Computed values

formula	space group	functional	hyperbolic bandwidth [eV]	average interband ε₂ between 800 and 2500 nm
tetragonal AuBaIn₂Pd	P4/nmm	DFT (r2SCAN)	0.00	41